According to DFT-LDA, monoclinic ordered Si₂.₅Ge₀.₅P₄ [Pm] (remark: doubtful: it includes the strain energy of another functional's geometry) has an enthalpy of formation of 0.03 eV atom⁻¹.